Calculated properties

amorphous indium-zinc oxide (1:2 In:Zn), O atom (bonded to 5 Zn; 3.61 Å from the defect) at interstitial H (charge +1; as a hydroxyl; nearest metals Zn at 2.4 Å, Zn at 2.5 Å, In at 2.7 Å, In at 2.7 Å and Zn at 3.0 Å)
functional: LAK on r2SCAN geometries
remark: such values missed their lab check; a learned potential made the glass
quadrupole coupling C_Q of ¹⁷O: 2.87 MHz

bare NiSi(010), in the setting Pnma, whose b is the shortest axis, C atom (bonded to 3 H and N; one of 4 alike) of intact adsorbed Zr(NEtMe)4, coverage 0.44 per nm²
functional: PBEsol ΔSCF on r2SCAN+rVV10 geometries
remark: its lab check passed, but had no case like this; the thin slab distorts; the surface is metastable, as it has a lower form; partly dissociated, with a bond stretched by over 18%
core-level C 1s binding energy (from the Fermi level, calibrated to one measured line): 285.26 eV

short-circuited Mo(110)/Pca2_1-Hf0.5Zr0.5O2(001)/Mo(110) heterostructure, 8 cation planes thick, ordered alloy, bcc Mo strained to fit the film, abrupt single-domain model, polarization counted from cubic fluorite, with 1/6 O removed for each outermost cation at its top interface, polarized toward the top interface
functional: PBEsol on r2SCAN+rVV10 geometries
remark: not checked against measurements
out-of-plane electric field in the film (negative if it opposes the polarization): 0.3 MV/cm

ordered Hf0.5Zr0.5O2 (Pc), (La_{Zr} + W_{Hf}) complex, polar orthorhombic phase, Hf and Zr in alternate (001) planes, charge 0, spin 1/2, about C1 symmetry, nucleus: Zr with 7 O at 2.03 to 2.26 Å, 3.48 Å from the atom with the most spin
functional: PBEsol on HSE06 geometries
net spin on the atom (in its Voronoi cell): 0.006 electrons

reactant-side complex (gas-phase protolysis, SiBr2(NH2)2 + NH3 → SiBr(NH2)3 + HBr), singlet state
functional: PBE0-D3(BJ)//ωB97X-D3(BJ)
remark: not checked against measurements
enthalpy at 298 K relative to the separated reactants: -27.3 kJ/mol

CH3OH(ad) → CH3O(ad) + H(ad) on EtCp/Ir(111) (EtCp precoverage 1.9 × 10¹⁴ cm⁻²), simulation cell of 1.61 nm² in the surface plane
functional: harmonic transition-state theory on r2SCAN+rVV10//rev-vdW-DF2
remark: the same calculation in rev-vdW-DF2 missed its lab check on clean surfaces' barriers; any barrier to entering the layer is left out
log10 of the reaction probability per collision from the gas (300 °C, if the layer doesn't block it): -2.2

otherwise hydrogen-terminated Si(111) surface, band of the twist of SiH2 bonded to two Si (mixed with the rock of SiH3 bonded to Si; one mode per cell) at the reacting site after the step Si2H6(g) → Si2H5* + H* (at two neighbouring top atoms (bare Si and bare Si)), lateral cell size 1.2 nm²
functional: DFT-PBEsol
remark: the product may have lower forms
harmonic wavenumber: 651 cm-1

one Re atom on free-standing monolayer 1H-WSe2 with two neighbouring Se vacancies in the upper face, where it lands from below
functional: r2SCAN+rVV10
remark: this method missed its lab check
height above the sheet's mid-plane: -0.28 Å

amorphous gallium-zinc oxide (1:5 Ga:Zn), O atom (neighbours Ga at 1.82 Å (which has 4 O), Zn at 1.96 Å (4 O), Zn at 1.97 Å (4 O)), quenched, defect-free, sample ID 4
functional: DFT-r2SCAN
remark: not checked against measurements; a learned potential made the glass
initial-state O 1s binding-energy shift (relative to its element's mean in the defect-free film): -0.17 eV

amorphous InGaZnO_x (In/Ga/Zn molar ratio 3/1/1), Ga atom (bonded to 4 O; 3.00 Å from the defect) at interstitial H (charge +1; as a hydroxyl; nearest metals Zn at 2.4 Å, Zn at 2.4 Å, In at 2.7 Å, In at 2.9 Å and Ga at 3.0 Å)
functional: LAK on r2SCAN geometries
remark: such values missed their lab check; a learned potential made the glass
quadrupole coupling C_Q of ⁷¹Ga: 21.6 MHz

In diffusion along the Σ7 (21-30)[0001] symmetric tilt grain boundary in hcp Ru
functional: DFT-r2SCAN
remark: this method missed its lab check
segregation energy from its most stable site in bulk Ru (negative if bound): -1.81 eV

wurtzite BeO (P6_3mc), (B_{Be} + H_{i}) complex, charge 0, Cs symmetry, local vibrational mode: the 3rd highest of 3, a bend or wag of H across its bond to B
functional: DFT-r2SCAN
share of the mode's kinetic energy (on the defect's H): 0.95
share of the mode's kinetic energy (on an O 1.51 Å from the defect's B): 0.03
angle of the motion from the c axis (for the defect's H): 20 degrees

Ge (Fd-3m), Bi_Ge at the 90° Shockley partial, Burgers vector 1/6⟨112⟩, line along ⟨110⟩, glide plane (111), core structure: glide set, with the double-period reconstruction, one defect per 16.1 Å of line
functional: DFT-r2SCAN
remark: this method missed its lab check in Si
binding energy to the dislocation (positive if they attract, charge +1): 0.39 eV

diamond(100)-(2×1), with one H on each dimer atom, after adsorbing 2.0 O per nm², 1.01 nm² cell
functional: HSE06//r2SCAN+rVV10
remark: a rebuilt layer, which a real surface needn't reach; r2SCAN+rVV10 missed its lab check on level shifts
shift of the vacuum level from the unmodified surface (against the potential deep in the slab): 0.34 eV

otherwise adsorbate-free Si0.5Ge0.5(001) 2×1 surface, epitaxially strained to Si (−2.0%), reaction SbH* → Sb* + H* (decomposition of an adsorbed fragment; the group's H moves to a surface Si atom that is two bonds from its site) bridging the two atoms of one dimer (Si and Si), 2.36 nm² slab cell
functional: RPBE//r2SCAN+rVV10
remark: r2SCAN+rVV10 missed its lab check on barriers; one random arrangement of the alloy
activation barrier: 0.32 eV
reverse barrier: 0.51 eV

amorphous gallium-zinc oxide (2:1 Ga:Zn), Zn atom (with a share of the trapped electrons; neighbours O at 1.91 and 1.96 Å; nearest metal Ga at 2.32 Å; 1.83 Å from the defect) at an O vacancy holding one H (charge -1; as H on metal; the missing O was bonded to 2 Ga and 1 Zn; nearest metals Ga at 1.4 Å, Zn at 1.8 Å, Ga at 2.2 Å, Ga at 3.1 Å and Ga at 3.2 Å)
functional: DFT-r2SCAN
remark: a learned potential made the glass; metals trap two of the electrons
gain of s electrons in the atom's sphere (relative to the same atom without the defect): 0.15

hydroxylated α-Al2O3(0001), with 15.3 bridging OH per nm², Al atom (in C4H13AlNO; bonded to H, O and N, and to 3 O of the surface) of the adsorbed product of the step O-AlH2(NEtMe2)* + H2O → O-AlH(OH)(NEtMe2)* + H2 (earlier: AlH3(NEtMe2) binds at O-H and loses H as H2), coverage 0.73 per nm²
functional: r2SCAN on r2SCAN+rVV10 geometries
remark: the product may have lower forms
Bader charge of Al (ground state): 2.45 e
Bader charge of Al (with the core hole, counting its charge): 2.72 e
adsorbate's gain of Bader electrons with the core hole (which overstates the charge transfer): 0.28

MgAl2O4 spinel (Fd-3m), Ba_{Al} center
functional: r2SCAN with HSE06 band edges + a polaron self-interaction correction
remark: this method missed its lab check on levels
zero phonon line (electron capture at charge 0): 4.91 eV
relaxation energy (electron capture at charge 0): 1.03 eV
mean phonon energy (electron capture at charge 0): 71 meV
lower bound on the Huang Rhys factor (electron capture at charge 0): 14.5
classical barrier to nonradiative capture (electron capture at charge 0): 3.64 eV
emission width at 300 K (electron capture at charge 0): 0.68 eV

baddeleyite (ZrO2), (N_{O} + Si_{Zr}) complex, charge +2, spin 1/2, on the O site with 3 Zr at a mean 2.09 Å, about C1 symmetry, nucleus: Zr with 7 O at 2.04 to 2.33 Å, 4.4 Å from the atom with the most spin
functional: DD-PBE0 on HSE06 geometries
remark: the isotropic part is numerically unsure by about 3 MHz; the isotropic part lacks core polarization
isotropic ⁹¹Zr hyperfine coupling a: -3.93 MHz

interstitial Fe near the interface of Si4O5N2 on Si(001), 0.2 Å into the Si from interface 2, bonded to 1 N + 4 Si at charge +2, bonded to 1 N + 5 Si at charge -1
functional: DFT-HSE06
remark: one site in one model
net spin moment (charge state 0): 2 μB
length of the Fe atom's shortest bond, to H (charge state 0): 1.730 Å
intrinsic atomic orbital (IAO) charge of the Fe atom (charge state 0): 0.59 e
largest Hirshfeld spin of one atom, on Fe (charge state 0): 2.33 μB

phosphorus adatom on copper (110)
functional: RPBE
remark: not checked against measurements
adsorption energy from the free atom (negative if bound): -4.205 eV

β-phase Si3N4 (0001) surface functionalized with NH2 at 6.0 groups/nm² and NH at 6.0 groups/nm², etch step (*N)2(*NH)Si(OCH3) + H2O(g) → (*N)2(*NH)Si(OH) + CH3OH(g) (H2O replacing OCH3), periodic slab with a lateral area of 1.50 nm²
functional: HSE06-D3(BJ)//r2SCAN+rVV10
lowest unoccupied level of the slab (after the step, with any gaseous product gone, relative to vacuum): -0.76 eV

C vacancy with added 2 H near the interface of nitrided SiO2 on the polar faces of 4H-SiC, 3.8 Å into 4H-SiC from interface 1, Si face (0001) of 4H-SiC against nitrided SiO2
functional: DFT-r2SCAN
remark: one site in one model; shallow levels aren't counted
stable charge with the Fermi level at the VBM of 4H-SiC: 2 e
stable charge with the Fermi level at the CBM of 4H-SiC: -2 e

Al2O3 on GaN(0001), Ga atom (bonded to 1 H at 1.82 Å and 4 N at 1.98 to 2.06 Å; bonded to the added H; 3.4 Å into the GaN from the interface at the Ga face (0001) of GaN) at interstitial H (charge -1; 2.7 Å into the GaN from the interface at the Ga face (0001) of GaN) in a stack
functional: r2SCAN ΔSCF on HSE06 geometries
remark: atoms' shifts narrowly missed their lab check; one small model of the interface; the glass has partly ordered
core-level Ga 2p binding-energy shift (relative to the same atom without the defect): -0.72 eV

tetragonal SrTiO3 (I4/mcm), Ag_{Ti} center, charge -2, spin 1/2, about Ci symmetry, nucleus: Sr with 12 O at 2.54 to 3.13 Å, 3.41 Å from the atom with the most spin, mean of 4 alike
functional: PBEsol on HSE06 geometries
remark: some of the distortion may be the host's own
quadrupole coupling eQVzz/h of ⁸⁷Sr: -17.3 MHz
net spin on the atom (in its Voronoi cell): -0.001 electrons

C-type Sc2O3, Rh_{Sc} center, Wyckoff 8a site, 6-fold coordinated by O, mean neighbour distance 2.12 Å
functional: DD-RSH-CAM
distance from the Rh atom to its nearest neighbour, O (charge -4): 2.04 Å
displacement of the Rh atom from the lattice site (charge -4): 1.22 Å

fluorinated m-HfO2(-111) at a coverage of 18.3 F atoms nm⁻², surface O atom (bonded to 2 Hf; 3.5 Å below the adsorbate-free surface's top heavy atom) beside intact adsorbed Si(OEt)4, surface coverage 0.76 nm⁻²
functional: r2SCAN+rVV10
remark: the surface is metastable, as it has a lower form; a bond of the surface opens
shortest bond length O-Hf: 1.92 Å
longest bond length O-Hf: 1.99 Å

Ta3B4 (Immm)
functional: RPBE + Boltzmann transport
remark: the same calculation in r2SCAN missed its lab check
electron mean free path at 295 K, as ρλ over the phonon-limited resistivity (along a): 10.8 nm
electron mean free path at 295 K, as ρλ over the phonon-limited resistivity (along b): 10.1 nm
electron mean free path at 295 K, as ρλ over the phonon-limited resistivity (along c): 10.6 nm
current-weighted electron mean free path at 295 K (along a): 11.4 nm
current-weighted electron mean free path at 295 K (along b): 10.9 nm
current-weighted electron mean free path at 295 K (along c): 11.2 nm

cubic GaP, (Te_{P} + H_{i}) complex, q = 0, C3v
functional: HSE06 at r2SCAN's lattice
remark: the cell may be too small
bond length H-Ga (at the defect, 64-site cell, one k-point): 1.629 Å

amorphous InGaZnO4 cooled from the melt at 3 K/ps, O atom (bonded to 3 In and 1 Zn; 2.58 Å from the defect) at an O vacancy with one H 4.4 Å away (charge +1; as H on metal; the missing O was bonded to 2 Ga and 1 Zn; the metals nearest to the vacant site are Ga at 1.8 Å, Ga at 2.0 Å, Zn at 2.7 Å, Zn at 2.9 Å and Zn at 3.2 Å)
functional: HSE06 on r2SCAN geometries
remark: such values missed their lab check; a learned potential made the glass
quadrupole coupling C_Q of ¹⁷O: 2.01 MHz

bare WC(0001), ending in W, ordered monolayer of the thiol C8H18S (R-SH → RS* + ½ H2, R = octyl), coverage 3.9 molecules nm⁻², 2 per surface cell
functional: rev-vdW-DF2
remark: this kind of calculation missed its lab check; such changes were mostly too negative
change in work function on coating: -2.17 eV

CH3CH(CH3)O(ads) → CH3CH(CH2)O(ads) + H(ads) on Ti5Si3(0001) with mixed Si/Ti termination
functional: r2SCAN+rVV10//rev-vdW-DF2
remark: not checked against measurements; run without spin, with rev-vdW-DF2's change with spin added; the program warned about an electronic state
reaction energy (each species adsorbed separately): -0.67 eV